First-principles data

* N dangling bond (backed by two Si) with O in place of the N near the interface of Si3N4 on Si(001), in the amorphous Si3N4, 0.4 Å away from interface 1: HISS (remark: one site in one model; the defect moves or rebonds away from this site; not checked against measurements) passivation energy with atoms taken from or released to O2 and N2 molecules, E_F at mid-gap of Si (negative exothermic) -3.74 eV
* N dangling bond (backed by two Si) with O in place of the N near the interface of Si2N2O on Si(001), in the amorphous Si2N2O, 0.4 Å away from interface 1: HSE06 (remark: one site in one model; not checked against measurements) passivation energy with atoms taken from or released to O2 and N2 molecules, E_F at mid-gap of Si (negative exothermic) -3.19 eV